Computed values

| Formula | Space group | Theory | Remark | Result |
|---|---|---|---|---|
| Pd2Ca3Sb4 | C2/m, no. 12 | r2SCAN+rVV10 | - | imaginary part of the dielectric constant due to interband transitions at 0.5 eV 26; imaginary part of the dielectric constant due to interband transitions at 0.75 eV 21; imaginary part of the dielectric constant due to interband transitions at 1 eV 20; imaginary part of the dielectric constant due to interband transitions at 1.25 eV 19; imaginary part of the dielectric constant due to interband transitions at 1.5 eV 16; imaginary part of the dielectric constant due to interband transitions at 2 eV 15 |
| NaTlZn2F6 | P4/mmm | r2SCAN | - | heat of formation -2.52 eV per atom |
| Heusler SnNi2Li | - | r2SCAN | metallic, and in good metals electrons carry most of the heat | electronic thermal conductivity from the Wiedemann–Franz law at room temperature 79 W/m·K; B/G ratio 4.08; longitudinal acoustic velocity 4.62 km s⁻¹; transverse elastic wave velocity vt 1.98 km s⁻¹; vm 2.24 km s⁻¹; ΘD 283 K; κ_min 0.86 W/m·K |
| Pt6Zn5Al | Immm | r2SCAN | - | imaginary part of the dielectric constant due to interband transitions at 0.5 eV 27; imaginary part of the dielectric constant due to interband transitions at 0.75 eV 13; imaginary part of the dielectric constant due to interband transitions at 1 eV 13; imaginary part of the dielectric constant due to interband transitions at 1.25 eV 16; imaginary part of the dielectric constant due to interband transitions at 1.5 eV 14; imaginary part of the dielectric constant due to interband transitions at 2 eV 12 |
| La3CTe2 | C2/c, no. 15 | HSE06 | - | theoretical band gap 0.00 eV |
| Ag3SbBr2F6 | C2/m | r2SCAN shifted to the HSE06 gap | - | refractive index at 589 nm in a direction 42° from the a axis 1.76; b-axis refractive index at 589 nm 1.81; refractive index (589 nm, 44° from c) 1.86 |
| YSc5Cu6 | Immm | r2SCAN | - | 400–700 nm absorption cross section per volume of a sphere in water in the small-particle limit 27 μm²/μm³; 700–1350 nm absorption cross section per volume of a sphere in water in the small-particle limit 8.7 μm²/μm³ |
| N2H8MgF4 | P2_1/c, no. 14 | r2SCAN+rVV10 | - | C11 84.4 GPa; C12 29.0 GPa; C13 41.5 GPa; C22 93.2 GPa; C23 31.8 GPa; C33 98.8 GPa |
| ReK2Br5Cl | I4mm, no. 107 | HSE06 | - | theoretical smallest direct gap 2.82 eV |
| Al3PtTa2 | R-3m, no. 166 | r2SCAN | - | Ta-site Vzz -7.45 ×10²¹ V/m²; (Vxx − Vyy)/Vzz at the Ta site 0.00; absolute value of eQV_zz/h at the tantalum nucleus 571 MHz; highest zero-field quadrupole resonance frequency of the Ta nuclei 122 MHz; Al-site Vzz -0.98 ×10²¹ V/m²; (Vxx − Vyy)/Vzz at the Al site 0.08 |
| Ba2Ni2Zn | Immm | r2SCAN | - | closest Ni–Ni contact distance 2.29 angstrom; minimum Ni–Zn interatomic distance 2.46 angstrom; minimum Ba–Ni interatomic distance 3.23 angstrom |
| Ag2Mg3Ba2 | C2/m, no. 12 | r2SCAN | - | theoretical band gap 0.00 eV |
| BaBi2Mo4O16 | C2/c | r2SCAN | - | dE_g/dP -91.6 meV/GPa; theoretical band gap volume deformation potential 3.98 eV; theoretical rate of change of the minimum vertical gap with the natural logarithm of volume 4.02 eV; K 43.4 GPa |
| Sn2Cr3Mn3O16 | Cm, no. 8 | r2SCAN+U | - | B/G ratio 2.12; longitudinal acoustic velocity 6.77 km s⁻¹; transverse elastic wave velocity vt 3.64 km s⁻¹; vm 4.07 km s⁻¹; ΘD 542 K; κ_min 1.6 W/m·K |
| AlZr2Mg | P4/mmm, no. 123 | r2SCAN | - | average volume of magnesium atoms by Bader partitioning 6.6 Å³; average volume of zirconium atoms by Bader partitioning 23.1 Å³; average volume of aluminum atoms by Bader partitioning 29.0 Å³ |
| ZnAgCu2 | Cmcm, no. 63 | r2SCAN | - | Zn-site Vzz 0.60 ×10²¹ V/m²; (Vxx − Vyy)/Vzz at the Zn site 0.71; absolute value of eQV_zz/h at the zinc nucleus 1.78 MHz; highest zero-field quadrupole resonance frequency of the Zn nuclei 0.494 MHz |